formula  space group  case  theory  remark  surface formation energy [J m-2]
gadolinium platinum germanide (GdPt2Ge2)  #129  (100) face, d_slab = 4.3 Å  PBEsol  -  1.16
RbKSc2As2O  #107  (100) face, d_slab = 10.8 Å  HSE12s  doubtful: it includes the strain energy of another functional's geometry  0.97
Sr2Cu2ZnO2Se2  I4/mmm  (100) surface, 6.0 Å film  LDA  doubtful: it includes the strain energy of another functional's geometry  1.17
Hf-Ti-Ni compound HfTiNi2  #166  (11-20) face, d_slab = 8.3 Å  r²SCAN+rVV10  -  2.30
BaIrGa2  P63/mmc  (10-10) surface, 11.1 Å film  SevenNet-l3i5 (machine-learned potential)  -  0.75
Ti6C5O  #12  (010) face, d_slab = 4.5 Å  MACE-MPA-0 (machine-learned potential)  -  3.99
YScAuAg  P4mm  (110) surface, 7.3 Å film  PBEsol  -  1.19
HfGeO4  #125  (100) face, d_slab = 10.2 Å  SevenNet-0 (machine-learned potential)  -  0.89
quaternary Heusler MnRhCoSn  #216  (110) face, d_slab = 8.6 Å  HSE06  doubtful: it includes the strain energy of another functional's geometry  1.57
HfRhCuZn  F-43m  (110) surface, 10.9 Å film  r²SCAN+SOC  doubtful: it includes the strain energy of another functional's geometry  1.72
Mg-Sc-Rh compound Mg4ScRh5  #123  (110) face, d_slab = 6.6 Å  PBEsol  -  1.81
Pt-Au compound Pt4Au  #87  (101) face, d_slab = 10.0 Å  optPBE-vdW  doubtful: it includes the strain energy of another functional's geometry  1.87
Ir-Ni-Zn compound IrNi5Zn4  #123  (110) face, d_slab = 3.7 Å  r2SCAN  -  2.01
scandium indium selenide (Sc3In2Se6)  #12  (010) face, d_slab = 5.8 Å  HSEsol  doubtful: it includes the strain energy of another functional's geometry  0.93
Pb5SnS4Se2  #164  (10-10) face, d_slab = 3.6 Å  r2SCAN  -  0.48
potassium chromium oxide (KCrO2)  #194  (11-20) face, d_slab = 7.6 Å  r2SCAN  not the ground state  1.21
gallium aluminum phosphide (Ga3Al2P5)  #5  (100) face, d_slab = 17.2 Å  PET-OMat-S (machine-learned potential)  -  1.22
Sc5SiS4  #87  (110) face, d_slab = 11.6 Å  MACE-MPA-0 (machine-learned potential)  -  0.79
silver chromium tin sulfide (Ag2Cr2SnS6)  #12  (010) face, d_slab = 10.7 Å  PBEsol  -  0.59
Sr4AuGa  P4/mmm  (110) surface, 8.2 Å film  PET-OMat-S (machine-learned potential)  -  0.36
MoAl  Fd-3m  (001) surface, 4.6 Å film  r²SCAN+SOC  doubtful: it includes the strain energy of another functional's geometry  2.54
BiSF  #186  (11-20) face, d_slab = 8.1 Å  HSE06  -  0.34
rock-salt YSe  -  (001) face, d_slab = 14.2 Å  WC  -  0.50
ScPtSn  F-43m  (110) surface, 4.5 Å film  r2SCAN  -  1.35